Computed values

compound	symmetry	method	result
hexagonal Y3RuIn3Ge2	#189	r²SCAN	partial DOS of Y 4d states at E_F per eV and Y atom 0.48; partial DOS of Ru 4d states at E_F per eV and Ru atom 0.28; partial DOS of In 5s states at E_F per eV and In atom 0.017; partial DOS of In 5p states at E_F per eV and In atom 0.13; partial DOS of Ge 4s states at E_F per eV and Ge atom 0.005; partial DOS of Ge 4p states at E_F per eV and Ge atom 0.077
monoclinic TlAu(IO3)4	#5	r²SCAN	volume per atom 16.7 Å^3/atom
hexagonal HfSbH	#187	r²SCAN	electronic density of states N(E_F) with SO coupling 0.003 per eV per atom
monoclinic Li2CuO2F	#12	r²SCAN	magnetic moment 0.00 μB/atom
tetragonal SmAuBi2	#129	r2SCAN+rVV10	bare intraband plasma frequency ħω_p 4.83 eV; minimum unscreened ħω_p over polarizations 3.44 eV; lowest volume plasmon energy E_p 13.01 eV; negative of the ratio of the real to the imaginary part of the permittivity at 633 nm 0.22; solar absorptivity of the opaque material 35 %; light transmittance τ_v of a 10 nm layer 17 %
triclinic AcTcO4F2	#1	r2SCAN shifted to the HSE06 gap	static refractive index n(0) 1.86; ε_∞ 3.45; 589 nm refractive index 1.91; birefringence in the long-wavelength limit 0.047; birefringence Δn at 589 nm 0.053; V_d 24
monoclinic V2(SO4)3	#15	r2SCAN+U	magnetic moment 0.24 μB/atom
trigonal K6Co3Br14	#143	r2SCAN+U+rVV10	mean atoms-in-molecules (AIM) charge on K 0.85 e; mean atoms-in-molecules (AIM) charge on Co 1.09 e; mean atoms-in-molecules (AIM) charge on Br -0.60 e
orthorhombic BaCa6Mg6	#71	r²SCAN	interband ε_2 at 0.5 eV 99; interband ε_2 at 0.75 eV 36; interband ε_2 at 1 eV 20; interband ε_2 at 1.25 eV 12; interband ε_2 at 1.5 eV 7.1; interband ε_2 at 2 eV 4.7
K2Ni12As7	P-6	r²SCAN	reflectivity (450 nm) 43 %; reflectivity (550 nm) 56 %; reflectivity (633 nm) 60 %; reflectivity (650 nm) 60 %
MnZn2H5	Imm2	r²SCAN	manganese 3d occupation number per atom 6.5; DOS-weighted average of E − E_VBM over occupied Mn 3d states -1.79 eV; zinc 3d occupation number per atom 10; DOS-weighted average of E − E_VBM over occupied Zn 3d states -7.34 eV; hydrogen 1s occupation number per atom 1.4; DOS-weighted average of E − E_VBM over occupied H 1s states -5.76 eV
C9H11NO3S	P21/m	r2SCAN+rVV10	crystallographic density D_x 1.45 g/cc
NaHg2UCl6	Fm-3m	HSE	computed bandgap 1.29 eV
CuHgZnF6	C2/c	r2SCAN+U	depth of the other spin channel's band edge below the valence band maximum 0.24 eV; energy separation between the spin-up and spin-down conduction band minima 0.03 eV
CaAg2SiTe4	I222	r2SCAN+rVV10	reflectivity (450 nm) 38 %; reflectivity (550 nm) 33 %; reflectivity (633 nm) 33 %; reflectivity (650 nm) 33 %
cubic Sr3NF3	#221	r2SCAN shifted to the HSE06 gap	α_dir(589 nm) 0.00 per μm; limiting efficiency of a 0.5-micrometre-thick solar cell based on the direct absorption spectrum 14.5 %
rhombohedral K4NiAs2	#166	r2SCAN+rVV10	CBM effective mass 2.60 m_e
triclinic MnGeO	#1	r²SCAN	single-crystal elastic constant C44 33.0 GPa; single-crystal elastic constant C55 30.2 GPa; single-crystal elastic constant C66 26.0 GPa; single-crystal elastic constant C14 6.6 GPa; single-crystal elastic constant C15 -1.2 GPa; single-crystal elastic constant C16 -0.8 GPa
orthorhombic MgAg2Zn6	#71	r²SCAN	Drude plasma frequency 7.48 eV; root-mean-square Fermi velocity 11.2 ×10⁵ m/s; ρ_0 × λ 10.4 ×10⁻¹⁶ Ω m²; min. plasma freq. 7.42 eV; ħω_p (max) 7.53 eV; resistivity scaling figure of merit ρλ for the best axis 9.61 ×10⁻¹⁶ Ω m²
BaYIn2	P4/mmm	r²SCAN	shear modulus μ 18.3 GPa; E-modulus 47.4 GPa; Poisson's ratio (μ) 0.30; crystallographic density D_x 5.91 g/cc; bulk modulus B 39.3 GPa; universal anisotropic index 5.1
triclinic C15H10BrClO	#2	r2SCAN+rVV10	volume per atom 10.8 Å^3/atom
VCo5Ni6	Immm	r²SCAN	Drude plasma frequency 3.57 eV; root-mean-square Fermi velocity 2.80 ×10⁵ m/s; ρ_0 × λ 13.0 ×10⁻¹⁶ Ω m²; min. plasma freq. 3.32 eV; ħω_p (max) 4.03 eV; resistivity scaling figure of merit ρλ for the best axis 10.7 ×10⁻¹⁶ Ω m²
trigonal BiTiSbO6	#149	r2SCAN shifted to the HSE06 gap	refractive index at 589 nm (E ⊥ c) 2.32; refractive index along the c axis at 589 nm 2.29
tetragonal CsYbTe4	#125	r2SCAN+rVV10	volume per atom 36.6 Å^3/atom